Simulation summary

| Formula | Space group | Method | Remark | Formation enthalpy [eV/atom] |
|---|---|---|---|---|
| AlGa3P2Bi2 | C2 | DFT-PBEsol | - | -0.1 |
| PdCuAl<sub>2</sub> | P4/mmm | DFT-PBEsol | - | -0.6 |
| Ti<sub>2</sub>TaAl<sub>3</sub> | Cmmm | OFR2 | - | -0.4 |
| Nb<sub>2</sub>SiC | P6<sub>3</sub>/mmc | rVV10 | - | -0.5 |
| PdIn<sub>2</sub>F<sub>6</sub> | Fm-3m | DFT-PBEsol | - | -1.5 |
| CuAu3I4 | P-43m | DFT-PBEsol | - | -0.1 |
| ZrScRh10 | C2/m | LAK | doubtful: it includes the strain energy of another functional's geometry | -0.4 |
| Mn<sub>4</sub>Zn<sub>3</sub>GaSi<sub>4</sub> | Amm2 | DFT-HSE06 | doubtful | 0.0 |
| CaAg3Au2 | Imm2 | DFT-PBEsol | - | -0.3 |
| Pt<sub>3</sub>Ag<sub>2</sub>Cu | P-3m1 | r2SCAN+SOC | - | -0.1 |
| LiSbO<sub>2</sub> | C2/c | r2SCAN+D4 | - | -1.7 |
| LaScNi<sub>2</sub>Al<sub>2</sub> | P-3m1 | DFT-r2SCAN | - | -0.5 |
| Cu<sub>2</sub>InGaSe<sub>4</sub> | I-42m | r2SCAN+SOC | - | -0.6 |
| Ti<sub>2</sub>MoAlC<sub>2</sub> | P6<sub>3</sub>mc | r2SCAN+SOC | - | -0.8 |
| LaTaSi3 | P63/mmc | DFT-PBEsol | - | -0.7 |
| LaPtP | P-6m2 | PET-OMAD-S (machine-learned potential) | - | -1.4 |
| Ga<sub>5</sub>N<sub>2</sub>As<sub>3</sub> | Imm2 | LAK | doubtful: it includes the strain energy of another functional's geometry | -0.3 |
| SrAuF<sub>5</sub> | P-1 | DFT-HSE06 | - | -2.4 |
| RbNa<sub>2</sub>P | R-3m | DFT-HSE06 | - | -0.3 |
| TaMo<sub>3</sub> | P2/m | DFT (LDA) | - | -0.1 |
| Li2YRhO4 | P2/m | optB88-vdW | - | -2.4 |
| Hg<sub>2</sub>GaAl | C2/m | DFT (LDA) | - | -0.1 |
| SrPdO3 | P63mc | DFT-HSE06 | - | -1.4 |
| LaNiRuSi<sub>2</sub> | I-4m2 | MACE-MPA-0 (machine-learned potential) | - | -0.8 |